DFT results

Task: estimate the optB86b-vdW result for alpha-gold monoselenide.
Answer: mass per unit volume 9.71 g/cm^3, signed distance to the hull of all other phases (positive above) -21 meV per atom and DOS at the Fermi level 0.14 per eV per atom

Q: What does r²SCAN+rVV10 give for AlCrGeSe5 (space group P21/c)?
A: The mass per unit volume is 4.36 g/cm^3, the signed distance to the hull of all other phases (positive above) is 19 meV per atom and the atomisation energy per atom is 3.81 eV per atom.

Q: What does r2SCAN give for monoclinic Nd2CuTiO6 (neodymium copper titanium oxide) (space group P21/c)?
A: The mass per unit volume is 6.85 g/cm^3 and the signed distance to the hull of all other phases (positive above) is 27 meV per atom.

Q: What does r²SCAN+rVV10 give for tetragonal intermetallic LuVBi2 (space group I4/mmm)?
A: The mass per unit volume is 10.20 g/cm^3, the signed distance to the hull of all other phases (positive above) is 304 meV per atom, the atomisation energy per atom is 3.83 eV per atom and the DOS at the Fermi level is 0.54 per eV per atom.